First-principles data

According to MACE-MPA-0 (machine-learned potential), Hf4Zr2CS5 in Cm (remark: doubtful: this method may have relaxed the cell to another structure than the given one) has a lowest optical phonon at the zone centre (negative if imaginary) of 48.56 cm⁻¹.